Calculated properties

formula	system	theory	remark	result
In-Zn-O in the amorphous phase (In:Zn at. ratio 1:1)	O atom (bonded to 2 In and 2 Zn; 2.97 Å from the defect) at an O vacancy holding one H (charge +1; as H on metal; the missing O was bonded to 2 In and 2 Zn; nearest metals Zn at 1.9 Å, In at 2.1 Å, In at 2.2 Å, Zn at 2.3 Å and Zn at 3.0 Å)	LAK on r²SCAN geometries	such values missed their lab check; a learned potential made the glass	electric quadrupole coupling constant C_Q of the O-17 nucleus -1.57 MHz
gaseous GeMeCl2	name: dichloro(methyl)germanium	G0W0@ωB97X-D3(BJ)//ωB97X-D3(BJ)	not checked against measurements	IE of occupied level 1, numbered from the top with degenerate levels merged 9.0 eV; IE of occupied level 2, numbered from the top with degenerate levels merged 11.5 eV; IE of occupied level 3, numbered from the top with degenerate levels merged 11.7 eV; IE of occupied level 4, numbered from the top with degenerate levels merged 12.0 eV; IE of occupied level 5, numbered from the top with degenerate levels merged 12.3 eV; IE of occupied level 6, numbered from the top with degenerate levels merged 12.7 eV
AlN	Si_Al-Ti_Al pair, charge 0, C1 symmetry, atom: the defect's Si, with 4 N as neighbours	HSE06 at r²SCAN's lattice	-	highest single-atom vibrational wavenumber with all other atoms frozen 599 cm^-1
Cu(CH3) adsorbed on the Al/Cu-terminated (101) surface of θ-CuAl2	-	RPBE//rev-vdW-DF2	the same calculation in rev-vdW-DF2 missed its lab check	formation energy referenced to solid Cu and gas-phase CH4 and H2 0.79 eV